DFT results

- V_Si + H near the SiO2/4H-SiC interface (polar faces), 0.7 Å into the 4H-SiC from interface 1, the Si face, (0001), of 4H-SiC against SiO2: r2SCAN (remark: one site in one model; the defect moves or rebonds away from this site; includes a wider rearrangement of the stack; not checked against measurements) binding energy E_b referenced to an isolated H atom, positive for a bound state, with the defect charge unchanged at 0 3.44 eV
- V_O–H complex near the a-SiO2/β-Ga2O3(-201) interface, 1.0 Å into the β-Ga2O3 from interface 1: r2SCAN (remark: one site in one model; the passivant doesn't stay bonded at the defect; an unsure charge correction; its depth differs with its charge; not checked against measurements) binding energy (positive if bound) relative to a free H atom (Fermi level at the VBM of β-Ga2O3) 4.64 eV, binding energy (positive if bound) relative to a free H atom (Fermi level at mid-gap of β-Ga2O3) 3.12 eV
- an O vacancy with added H near the interface of amorphous SiO2 on amorphous InGaZnO4 (model 2), 6.6 Å into the amorphous InGaZnO4 from interface 1: HISS (remark: one site in one model; the defect moves or rebonds away from this site; a lower structure may be missing; the passivant doesn't stay bonded at the defect; its depth differs with its charge; not checked against measurements) binding energy E_b referenced to an isolated H atom, positive for a bound state, with the defect charge unchanged at +2 -0.17 eV
- V_N–H complex near the Al2SiO5/GaN(0001) interface, 1.5 Å into the GaN from interface 1, the Ga face, (0001), of GaN against Al2SiO5: HSE06 (remark: one site in one model; the defect moves or rebonds away from this site; includes a wider rearrangement of the stack; the passivant doesn't stay bonded at the defect; its depth differs with its charge; not checked against measurements) binding energy E_b referenced to an isolated H atom, positive for a bound state, with the defect charge unchanged at +3 0.75 eV, binding energy E_b referenced to an isolated H atom, positive for a bound state, with the defect charge unchanged at +2 2.52 eV, binding energy of H in the p-type limit (E_F at the GaN VBM, free-atom reference, positive if bound) 3.45 eV, H binding energy E_b (free-atom reference, positive if bound, E_F at GaN midgap) 1.84 eV
- Si dangling bond (backed by three Si) with added H near the interface of SiO2 on Si0.75Ge0.25(001) strained to Si, 0.8 Å into the Si0.75Ge0.25 from interface 2: HSE06 (remark: one site in one model; a lower structure may be missing; this method missed its lab check) binding energy E_b referenced to an isolated H atom, positive for a bound state, with the defect charge unchanged at 0 3.36 eV, binding energy of H in the p-type limit (E_F at the Si0.75Ge0.25 VBM, free-atom reference, positive if bound) 3.36 eV, H binding energy E_b (free-atom reference, positive if bound, E_F at Si0.75Ge0.25 midgap) 3.36 eV, H removal energy referenced to the free atom at E_F = E_v + E_g of Si0.75Ge0.25 (positive if bound) 3.12 eV
- P on Si's site with added H near the interface of HfO2/SiO2 on Si(001), 7.2 Å into the Si from interface 1, the upper (001) face of Si against SiO2: HSE06 (remark: one site in one model; the passivant doesn't stay bonded at the defect; not checked against measurements) binding energy relative to an isolated H atom with the Fermi level at the Si valence band maximum (positive = bound) 1.10 eV, binding energy relative to an isolated H atom with the Fermi level at Si midgap (positive = bound) 1.07 eV, H detachment energy to a free atom (electron chemical potential at the Si conduction band bottom, positive if bound) 1.63 eV
- H-decorated V_O near the interface of amorphous Al2O3 on SnO(001), 2.7 Å into the SnO from interface 1: HISS (remark: one site in one model; includes a wider rearrangement of the stack; the passivant doesn't stay bonded at the defect; an unsure charge correction; its depth differs with its charge; not checked against measurements) binding energy of H in the p-type limit (E_F at the SnO VBM, free-atom reference, positive if bound) 3.18 eV, H binding energy E_b (free-atom reference, positive if bound, E_F at SnO midgap) 2.98 eV, H removal energy referenced to the free atom at E_F = E_v + E_g of SnO (positive if bound) 2.78 eV
- an O vacancy with added H near the interface of orthorhombic Hf0.5Zr0.5O2(100) on amorphous SiO2, 1.8 Å into the orthorhombic Hf0.5Zr0.5O2 from interface 2: HSE06 (remark: one site in one model; not checked against measurements) binding energy E_b referenced to an isolated H atom, positive for a bound state, with the defect charge unchanged at +1 3.62 eV, binding energy E_b referenced to an isolated H atom, positive for a bound state, with the defect charge unchanged at 0 2.78 eV, binding energy E_b referenced to an isolated H atom, positive for a bound state, with the defect charge unchanged at -1 2.98 eV, binding energy (positive if bound) relative to a free H atom (Fermi level at the CBM of orthorhombic Hf0.5Zr0.5O2) 2.32 eV